Computed values

Calculations on Nb2 cluster on defective freestanding 1L-MoS2, with 1 of every 16 top-face S atoms missing (putative global minimum, unreacted with the surface) with DFT-PBEsol (remark: the same calculation in r2SCAN+rVV10 missed its lab check; rests on an intact structure that is metastable against reacting with the surface; the program warned about an electronic state; the flat form isn't level) yield a mean adsorption energy per atom relative to free atoms (positive = exothermic) of 5.96 eV.
With dielectric-dependent r²SCAN hybrid on r²SCAN geometries, we obtain for sodium interstitial at an a-type edge dislocation threading along [0001] in zinc oxide in No. 186 (Burgers vector 1/3⟨11-20⟩, line along [0001], glide plane (1-100), core structure: 8 ring, one defect per 10.4 Å of line) (remark: the same calculation in r2SCAN missed its lab check in Si; the core shifts or is rebuilt, so it depends on the defects' spacing) a dislocation binding energy of the defect with charge +1, positive if attractive of 1.91 eV.
Calculations on the gas-phase oxidative addition of PH3 to RhH(CO)3 to form RhH2(PH2)(CO)3 with ωB97M-V//ωB97X-D3(BJ) (remark: this method missed its lab check on activation energies) yield an enthalpy of activation at 298 K (singlet pathway, from separated reactants) of 5.3 kJ/mol.
With r²SCAN+rVV10, we obtain for initially clean In0.5Ga0.5As(110) after adsorption of 11.0 Cl atoms per nm² (1.46 nm^2 surface supercell) (remark: a rebuilt layer, which a real surface needn't reach; from a provisional projection; the alloy is an ordered stand-in) an average Cl-In ICOHP for added Cl bonded to 2 In (at least one of them more than 0.6 Å above the Cl) of -3.48 eV and a mean ICOBI per Cl–In bond for added Cl coordinated to 2 In and lying more than 0.6 Å below at least one of them of 0.49.
Calculations on the gas-phase oxidative addition of N2H4 to RhCl3 to form Rh(NH2)2Cl3 with ωB97M-V//ωB97X-D3(BJ) (remark: this method missed its lab check on activation energies; a ground state's spin is unsure; spin-contaminated) yield an enthalpy of the singlet transition state for step 2 of 2 relative to the separated reactants at 298 K of 5.6 kJ/mol.
Calculations on a Hf atom (bonded to 5 O at 2.05 to 2.12 Å; 2.1 Å from the defect's centre; 1.3 Å into the amorphous HfO2 from the interface) at an O vacancy (charge 0; 1.8 Å into the amorphous HfO2 from the interface) in a stack of a-HfO2 on a-InGaZnO4 with r²SCAN ΔSCF on HSE06 geometries (remark: atoms' shifts narrowly missed their lab check; one small model of the interface; this charge may be bound only by the small cell; the frozen core made Hf's shifts 21% too large in test molecules) yield a ΔEB(Hf 4f) relative to the same atom in the defect-free system of -0.59 eV.
Calculations on an O atom (bonded to 4 In at 2.10 to 2.55 Å) in amorphous In-Ga-Zn oxide (In:Ga:Zn = 5:1:3) (defect-free, quenched sample 5) with LAK on r²SCAN geometries (remark: such values missed their lab check; a learned potential made the glass) yield a nuclear quadrupole coupling constant C_Q of ¹⁷O of 3.60 MHz.
With rev-vdW-DF2, we obtain for the reaction Rh(EtCp)(cod)* → Rh(EtCp)* + cod* on Rh(211) precovered with 1.1 (EtCp) per nm² (1.78 nm² cell, cod: 1,5-cyclooctadiene) (remark: this method missed its lab check on clean surfaces' barriers; DFT didn't follow the whole path) an apparent activation barrier, referenced to the gas-phase reactant of -2.49 eV.
With LC-ωPBE-D3(BJ)/SMD//B3LYP-D4, we obtain for SiF2NH(SiH2NH)3 ring (cluster model of silicon nitride) + F⁻ in water, cleavage of the Si-N bond of SiF2-NH (associative attack at 1 molar etchant, with 3 more water molecules included explicitly) (remark: this method missed its lab check; ωB97M-V's Si-N barriers are far below those from measured etch rates) a Δ‡G at 25 °C (greatest increase from the reactants or any preceding local minimum, counting those off the path) of 63.2 kJ/mol and a log10 k (Eyring, per bond, k in s⁻¹, 25 °C, 1 M etchant) of 1.7.
Calculations on the fifth transition state in the aqueous cleavage of the Si-N bond of Si(NH2)2F-N(SiH3)2 (a cluster model of silicon nitride) by water (helped by NH3) (3 further explicit waters, etchant at 1 mol/L, associative path; at this point: Si-O forms) with ωB97M-V/SMD//B3LYP-D4 yield a Wiberg bond index of the Si–N bond to the leaving group of 0.67, an IAO atomic charge at the Si centre of 1.82 e, an IAO charge on the leaving N of -1.34 e and a Wiberg bond index (WBI) for the incipient Si–O bond of 0.10.
With PBEsol on HSE06 geometries, we obtain for substitutional Ca on the Hf site (CaHf) in baddeleyite-type hafnia (charge -1, spin 1/2, about C1 symmetry, nucleus: Hf with 7 O at 2.04 to 2.20 Å, 2.09 Å from the atom with the most spin) (remark: this charge is never the stable one; the isotropic part lacks core polarization) an A_iso(¹⁷⁷Hf) of -15.6 MHz and an axial part (A∥ − A_iso)/2 of the ¹⁷⁷Hf hyperfine tensor of -0.43 MHz.
With RPBE, we obtain for O diffusion along the coincidence-site-lattice interface between Ru(0001) and N-terminated TiN(111) (periodic interface cell with 16:13 surface cells, 13.9° between the lattices, TiN strain 0.3% × 0.3%) (remark: the same calculation in r2SCAN missed its lab check; an idealized interface; some host atoms leave their sites in the lowest form) an activation energy for migration of interstitial O along [2-1-10] of 2.02 eV and an activation energy for migration of interstitial O along [01-10] of 2.02 eV.
With r²SCAN with semicore states, we obtain for a Zn atom (bonded to 4 O at 1.95 to 2.10 Å) in non-crystalline Ga-Zn oxide of metal composition Ga:Zn = 5:1 (undefected host, quenched structure no. 7) (remark: such values missed their lab check; a learned potential made the glass; the sign means little, as η is near 1) a ⁶⁷Zn C_Q of -18.3 MHz.
With DFT-HSE06, we obtain for V_O plus 2 N replacing 2 neighboring O, near the a-HfO2/a-Al2O3 heterointerface (0.1 Å from interface 1 on the amorphous Al2O3 side) (remark: one site in one model; this method missed its lab check) an isotropic hyperfine coupling constant A_iso of the 14N nucleus with the most spin density, charge state +1 of 27.2 MHz.
Calculations on monoclinic Hf0.5Zr0.5O2, space group P21/c, doped with magnesium (6.25% of cation sites) and containing 3.12% compensating oxygen vacancies (coherent with the (001) plane of the polar phase at +2% biaxial strain, in its own most stable orientation, one SQS supercell (Hf15Zr15Mg2O62)) with DFT-PBEsol (remark: not checked against measurements) yield an energy relative to the polar orthorhombic Pca2_1 film of -86.2 meV per formula unit.
Calculations on gaseous Y(NMe2)2(OH) (name: bis(dimethylamido)(hydroxo)yttrium) with ωB97M-V without VV10//ωB97X-D3(BJ) yield a μ of 0.39 D.
With DFT-PBEsol, we obtain for a 4-atom In cluster on bare Ge(100), with buckled dimers (p(2×2)) (lowest form found, unreacted with the surface) (remark: the same calculation in r2SCAN+rVV10 missed its lab check) a cluster binding energy per atom vs. separated adatoms on the surface (positive = bound) of 0.27 eV, a mean adsorption energy per atom relative to free atoms (positive = exothermic) of 2.85 eV and an E_frag (2 + 2 atoms, fragments adsorbed) of 0.12 eV.
Calculations on an O atom (neighbours Ga at 1.90 Å (which has 5 O), In at 2.06 Å (5 O), In at 2.12 Å (6 O); 2.75 Å from the defect) at interstitial H (charge -1; as H on metal; nearest metals In at 1.8 Å, In at 2.0 Å, Ga at 2.9 Å, In at 3.1 Å and In at 3.3 Å) in amorphous In-Ga oxide (In:Ga = 3:1) with r²SCAN ΔSCF (remark: not checked against measurements; a learned potential made the glass; usually not the lowest form at this charge; without the cell's charged background, about 0.2 eV higher per unit of positive charge) yield an O 1s core-level binding energy shift relative to the O average in the defect-free film of 0.05 eV.
With DFT-r2SCAN, we obtain for an Al atom replacing Si at the coincident-lattice interface between tetragonal MoSi2(110) and the (0001) face of Ru (1.24 nm² of interface per solute atom, supercell with 7:19 surface cells, rotation angle 4.2°, in-plane strains in Ru of 1.6% and 1.3%) (remark: not checked against measurements; an idealized interface, with no sites tried inside the Ru; the conductor would break within itself first) a ΔE_seg^FS from substitutional bulk MoSi2 sites, solute on the Ru fracture surface (negative = bound) of 0.42 eV.
Calculations on the reaction Ti(OiPr)3* + iPrOH(g) → Ti(OiPr)4* + H* (on O) at a top Ti atom (originally bonded to 5 O) on (110) face of rutile TiO2 without adsorbates (1.15 nm^2 surface supercell) with RPBE//r²SCAN+rVV10 (remark: not checked against measurements; a state may be metastable; crowded by its periodic images; sensitive to the slab's thickness) yield a ΔE of ligand uptake of 0.56 eV.
With rev-vdW-DF2, we obtain for a single Pd adatom on 4H-SiC(0001) with one H bonded to each top Si atom (incl. any reaction with the surface) (remark: the same calculation in r2SCAN+rVV10 missed its lab check; it reacts with the surface, and a lower structure may well be missing) an energy required to remove the adatom from the surface to vacuum as a free atom of 2.44 eV.
With binary-encounter-Bethe (BEB) theory on Hartree-Fock orbitals with an ωB97M-V threshold, we obtain for gaseous BH2(NMe2) (name: (dimethylamino)borane) (remark: this method missed its lab check) a peak total electron-impact ionisation cross-section of 10.0 Å².
With r²SCAN molecular dynamics, we obtain for the recoil ejection of O from the surface of W(110)(2×1)-O at half-monolayer coverage, threefold-hollow sites (1.13 nm² cell at 0 K, topmost O with 3 O-W bonds to the surface, kick at 50° from the outward normal and a random open azimuth) (remark: this method missed its lab check on differences between elements' cohesive energies) an energy threshold for recoil-induced ejection (E_thr) of 8.74 eV and an Eth(recoil)/E_removal(frozen atoms) of 1.18.
Calculations on aqueous [MoO(C2H4NO2)(OH)2(H2O)] (distorted octahedral, doublet, ligand bound by 1 amine N and 1 carboxyl O; ligand, in any protonation state: glycinate) with ωB97M-V/SMD//B3LYP-D4 with no outer waters yield a spin population on Mo of 0.98.